Simulation summary

LuNiP (F-43m), (110) surface, 6.1 Å film by PBE -> vacuum work function 3.52 eV
In₆N₅P (P3m1), tin at the indium position (Sn_In) (site 2 of 6), on 1 of 24 sublattice sites by PBEsol -> a-axis lattice constant 3.620 Å, lattice constant c 17.86 Å, average distance from the dopant site to its 4 nearest neighbors 2.122 Å, lattice volume change on a per-atom basis 0.204 %
(101̄0)-oriented NiPt surface (R3̄m), 5.4 Å thick film by LDA -> net magnetization 0.52 Bohr magnetons per atom
triniobium octachloride (P3̄m1), 2D sheet, 1-layer-thick film by SevenNet-l3i5 (machine-learned potential) (remark: doubtful: it includes the strain energy of another functional's geometry) -> E_form -1.31 eV atom⁻¹
Sc₂In₂GaN₅ (Cm), neutral nitrogen self-interstitial (Nᵢ), 30-atom supercell, referenced to the pure elements by PBE (remark: doubtful: it includes the strain energy of another functional's geometry) -> ΔE_f 3.13 eV
tantalum pentoxide (Cmmm) by LAK (remark: doubtful: it includes the strain energy of another functional's geometry) -> E_form -3.21 eV atom⁻¹ [expt.: Ta2O5 (phase not stated): formation enthalpy -2050 kJ/mol (293 K)]
Cd₄Se₃S (P4̄3m) by PBE+D4 -> m_e* 0.07 mₑ
VMnN (I4₁md) by PET-OMat-S (machine-learned potential) -> frequency of the lowest Γ-point optical mode (negative values denote imaginary frequencies) 135.3 cm⁻¹
InN (F-43m) by PBE -> a-axis lattice constant 5.041 Å, ρ 6.681 g/cm³, average nearest-neighbor distance ⟨d_NN⟩ 2.183 Å, mean nearest-neighbour (NN) distance of indium for a coordination number of 4 2.183 Å [expt.: a = 4.98 Å (3C, 298 K), density 6.97 g/cm³ (cubic, X-ray)]
(100)-oriented beta-InGaO₃ surface, 6.3 Å thick film by LDA (remark: doubtful: it includes the strain energy of another functional's geometry) -> γ_surf 0.70 J m-2
InGaAlAs₃ (Cm), lead at the gallium position (Pb_Ga) (site 2 of 2), on 1 of 6 sublattice sites by PBE (remark: doubtful: it includes the strain energy of another functional's geometry) -> substitutional energy 1.51 eV
(010)-oriented TiVO₄ surface (Pmn2₁), 3.7 Å thick film by r2SCAN -> IP 5.15 eV
SiGe₅N₈ (Pm), neutral germanium vacancy defect (Vac_Ge) (site 4 of 5), 28 atoms per supercell by PBEsol (remark: doubtful) -> largest local magnetic moment (spin contribution) 0.620 Bohr magnetons
Pt2GeSi (Pm), neutral Si-on-Ge antisite (site 2 of 4), 32-atom cell, from the pure elements by rev-vdW-DF2 (remark: doubtful: it includes the strain energy of another functional's geometry) -> ΔE_f -0.38 eV
Ge₃Si₃N₈ (Pm), neutral germanium on the silicon site (Ge_Si) (site 1 of 3), 28-atom supercell, referenced to the pure elements by PET-OMat-S+D3(BJ) (machine-learned potential) -> ΔE_f 2.42 eV
GeSi5P2N6 (Pm) by PET-OMat-S (machine-learned potential) -> polycrystalline shear modulus in the Voigt-Reuss-Hill approximation 69.66 GPa, polycrystalline Young's modulus (Hill) 180.3 GPa, largest normal-mode wavenumber at the simulation cell's Brillouin-zone center 930.0 cm⁻¹, VRH Poisson's ratio 0.294, longitudinal sound velocity v_l (polycrystalline) 8.704 km s⁻¹, speed of sound (shear waves, polycrystal) 4.699 km s⁻¹
PbSnSe2, sheet by PW91 (remark: doubtful) -> E_vac − E_CBM 3.01 eV
(010)-oriented PdNiGeSi surface (P2₁/m), 6.9 Å thick film by PBEsol -> γ_surf 1.66 J m-2
Hg2Zn3S4Se (R3m), (11-20) surface, 7.9 Å film by r2SCAN -> calculated electronic band gap 1.74 eV
α-PtO2 (P-3m1) by SevenNet-l3i5+D3(BJ) (machine-learned potential) -> E_form -0.42 eV atom⁻¹ [expt.: PtO2 (phase not stated): formation enthalpy -133.3 kJ/mol]
Hg₂In (I4/mmm) by PBEsol -> frequency of the lowest Γ-point optical mode (negative values denote imaginary frequencies) 55.76 cm⁻¹
(001)-oriented tetragonal lanthanum dicarbide surface (I4/mmm), 13.1 Å thick film by LDA -> γ_surf 1.04 J m-2
MgScB₄ (Pmmm), neutral boron vacancy defect (Vac_B) (site 1 of 2), 24 atoms per supercell by PBEsol -> near-Fermi-level density of states (DOS, window half-width ≈ 0.4 eV) 0.294 states/eV per atom
Sn2SeTe (R-3m), neutral Sn vacancy, 28-atom cell, from the pure elements by PET-OMat-S (machine-learned potential) -> ΔE_f 0.48 eV